Calculated properties

Crystal, System, Functional, Remark, Ea relative to separately adsorbed reactants [eV], Reverse activation energy relative to the separately adsorbed products [eV], "Change in apparent activation energy relative to the clean surface, both measured from the gas phase [eV]"
reaction NH3* + O* → NH2* + OH* on Ir(111) precovered with 6.8 CN per nm², 1.03 nm² surface supercell, optB88-vdW//rev-vdW-DF2, "the same calculation in rev-vdW-DF2 missed its lab check on clean surfaces' barriers; the layer rearranges into a higher form than its reference, and a lower one may exist; the search may have missed a lower arrangement of the layer", 1.50, 0.50, 0.16